Simulation summary

| crystal | system | theory | remark | E_c − ε(+/-) [eV] |
|---|---|---|---|---|
| F on O's site in amorphous InGaZnO4 of low density (5.24 g/cm³) | at an O site originally bonded to Ga at 1.86 Å, Ga at 1.90 Å, Zn at 2.03 Å, Zn at 2.27 Å | HSE06 (relaxed in HSE06) | a learned potential made the glass; not checked against measurements; one site in one model; one of its charges may have a lower form; the ion has left its site, so it's more like an interstitial near a neutral vacancy; includes a lasting rearrangement of the glass | -0.37 |
| F-doped amorphous Ga-Zn-O (one F_O, Ga:Zn = 5:1) | O site, first coordination shell in the undefected structure: 3 Ga at 1.84, 1.88, 1.90 Å | DD-PBE0 | a learned potential made the glass; not checked against measurements; one site in one model; includes a lasting rearrangement of the glass | 0.50 |